DFT results

compound	space group	method	result
rhombohedral La8Ir4Au	R-3m, no. 166	r2SCAN	K_0 34 GPa
Y2HfPt9	P4/mmm	r2SCAN	lightness in the CIE L*a*b* color space 82; a* value -3; b* (CIELAB color) -3; chroma (C*_ab) 4